reaction Ru(PhEt)(chd)* → Ru(cyclo[CH2CHCHCHCHCH])(PhEt)* + H* on Ru(0001) precovered with 7.5 O per nm², 1.59 nm² cell, PhEt: ethylbenzene, chd: 1,3-cyclohexadiene | harmonic transition-state theory on rev-vdW-DF2 (remark: this method missed its lab check on clean surfaces' barriers; may be too fast, as any rise to the separated fragments isn't counted) | log10 of the forward rate constant in s⁻¹ at 200 °C: 9.1 | log10 of the forward rate constant in s⁻¹ at 300 °C: 9.9 | log10 of the forward rate constant in s⁻¹ at 400 °C: 10.4
CH₃NH(ads) → CH₃(ads) + NH(ads) on Mo(110) | harmonic transition-state theory on rev-vdW-DF2 (remark: this method missed its lab check on barriers) | log10 of the forward rate constant in s⁻¹ at 200 °C: 1.1 | log10 of the forward rate constant in s⁻¹ at 300 °C: 3.2 | log10 of the forward rate constant in s⁻¹ at 400 °C: 4.7 | log10 kb (s⁻¹ per site, unit coverages) at 300 °C: -9.3